Simulation summary

1. MoV₇Ca₁₂O₃₂ in P1, #1: r²SCAN theoretical density 3.62 g/cm3, energy above the convex hull of competing phases 16 meV per atom, atomization energy per atom 6.00 eV atom⁻¹
2. GaTcSi in I4/mmm, #139: r²SCAN theoretical density 7.25 g/cm3, energy above the convex hull of competing phases 103 meV per atom, atomization energy per atom 4.99 eV atom⁻¹, total density of states (TDOS) at E_F 0.35 per eV per atom
3. Sn₂TiO₆ in P4₂/mnm, #136: r²SCAN theoretical density 6.10 g/cm3, energy above the convex hull of competing phases 33 meV per atom, atomization energy per atom 5.46 eV atom⁻¹
4. Mn₈Ge in Fmmm, #69: r²SCAN theoretical density 6.36 g/cm3, energy above the convex hull of competing phases 28 meV per atom, atomization energy per atom 3.35 eV atom⁻¹, total density of states (TDOS) at E_F 0.57 per eV per atom
5. SnCu₂Tl₂S₄ in Ibam, #72: r²SCAN+rVV10 theoretical density 6.46 g/cm3, energy above the convex hull of competing phases 31 meV per atom, atomization energy per atom 3.61 eV atom⁻¹
6. Fe₃Mn₂Ge in I4₁/amd, #141: r²SCAN theoretical density 7.65 g/cm3, energy above the convex hull of competing phases 98 meV per atom, atomization energy per atom 4.05 eV atom⁻¹, total density of states (TDOS) at E_F 0.51 per eV per atom
7. Ag16Mg7CdO32 in I-4, no spin: r²SCAN theoretical density 6.47 g/cm3, atomization energy per atom 3.47 eV atom⁻¹
8. Sc₅Se₅S₂ in C2/m, #12: r²SCAN+rVV10 theoretical density 4.49 g/cm3, energy above the convex hull of competing phases 64 meV per atom, atomization energy per atom 5.39 eV atom⁻¹, total density of states (TDOS) at E_F 0.20 per eV per atom
9. NiZn₇Mg₂₄Te₃₂ in R3m, #160: r²SCAN+rVV10 theoretical density 4.21 g/cm3, energy above the convex hull of competing phases 29 meV per atom, atomization energy per atom 3.06 eV atom⁻¹
10. AlMn₆Ge in C2/m, #12: r²SCAN theoretical density 6.33 g/cm3, energy above the convex hull of competing phases 5 meV per atom, atomization energy per atom 3.52 eV atom⁻¹, total density of states (TDOS) at E_F 0.64 per eV per atom
11. Mg7NiO8 in P4/mmm: r²SCAN+U theoretical density 3.99 g/cm3, energy above the convex hull of competing phases 1 meV per atom
12. τ-Ni₂₁Sc₂B₆: r²SCAN theoretical density 8.05 g/cm3, energy above the convex hull of competing phases -12 meV per atom, atomization energy per atom 5.27 eV atom⁻¹, total density of states (TDOS) at E_F 0.52 per eV per atom
13. Fe7PtN2 in Fm-3m: r²SCAN theoretical density 9.14 g/cm3, energy above the convex hull of competing phases 11 meV per atom, atomization energy per atom 4.94 eV atom⁻¹, total density of states (TDOS) at E_F 0.38 per eV per atom
14. Rh₆SrAs₄ in P-6m2, #187: r²SCAN theoretical density 9.58 g/cm3, energy above the convex hull of competing phases 15 meV per atom, atomization energy per atom 4.85 eV atom⁻¹, total density of states (TDOS) at E_F 0.48 per eV per atom
15. MnMoTa₄ in P4/mmm, #123: r²SCAN theoretical density 14.85 g/cm3, energy above the convex hull of competing phases 23 meV per atom, atomization energy per atom 6.88 eV atom⁻¹, total density of states (TDOS) at E_F 0.56 per eV per atom
16. CuAu-I-type Ga₂SbAs: r²SCAN+rVV10 theoretical density 5.49 g/cm3, energy above the convex hull of competing phases 35 meV per atom, atomization energy per atom 3.27 eV atom⁻¹
17. IrFeCuS₄ in Imma, #74: r²SCAN theoretical density 6.33 g/cm3, energy above the convex hull of competing phases 57 meV per atom, atomization energy per atom 4.40 eV atom⁻¹, total density of states (TDOS) at E_F 0.19 per eV per atom
18. LiNdTiO4 in P4/nmm: r²SCAN theoretical density 5.22 g/cm3, energy above the convex hull of competing phases 14 meV per atom
19. LiPd7 in Fm-3m: r²SCAN theoretical density 10.70 g/cm3, energy above the convex hull of competing phases -18 meV per atom, atomization energy per atom 3.95 eV atom⁻¹, total density of states (TDOS) at E_F 1.12 per eV per atom
20. La₂Te₅ in Cmcm, #63: r²SCAN+rVV10 theoretical density 6.77 g/cm3, energy above the convex hull of competing phases 0 meV per atom, atomization energy per atom 4.42 eV atom⁻¹, total density of states (TDOS) at E_F 0.18 per eV per atom
21. rhombohedral Hg: r²SCAN+rVV10 theoretical density 13.37 g/cm3, atomization energy per atom 0.74 eV atom⁻¹, total density of states (TDOS) at E_F 0.293 per eV per atom; vs expt.: density = 14.19 g/cm³ (solid, frozen solid), cohesive energy = 0.69 eV per atom (solid)
22. HoSb in Fm-3m, #225: r²SCAN theoretical density 8.15 g/cm3, energy above the convex hull of competing phases -307 meV per atom, total density of states (TDOS) at E_F 0.11 per eV per atom
23. Mo2GaC MAX phase in P63/mmc: PBEsol theoretical density 8.73 g/cm3, energy above the convex hull of competing phases 17 meV per atom, total density of states (TDOS) at E_F 0.56 per eV per atom; vs expt.: density = 8.79 g/cm³ (theoretical density from lattice parameters)
24. MAX-phase InZr₂N: r²SCAN theoretical density 7.40 g/cm3, atomization energy per atom 5.87 eV atom⁻¹, total density of states (TDOS) at E_F 0.404 per eV per atom; vs expt.: density = 7.53 g/cm³ (theoretical density from lattice parameters)